Computed values

According to PW91, TiSiO4 (space group I-4m2) has an energy of mixing from TiO2 and SiO2 in the I41/amd structure of 40.31 meV/atom.
At the rSCAN level, Bi substituting for Si (Bi_Si) (site 3 of 4) in SiO2 (space group P1) (with 25% bismuth) shows a calculated widest gap near the Fermi level of 3.986 eV and a calculated gap between filled and empty levels of 0.799 eV. In experiments on undoped SiO2 (phase not stated), the band gap is 9.0 eV (indirect).
At the DFT-PBE level, a sheet of MoS2 shows a calculated widest gap near the Fermi level of 1.678 eV and a calculated gap between filled and empty levels of 1.678 eV.
According to DFT-PBEsol, GdCo2Ni3 (space group Cmmm) (remark: not the ground state) has a net moment of 1.78 μB/atom.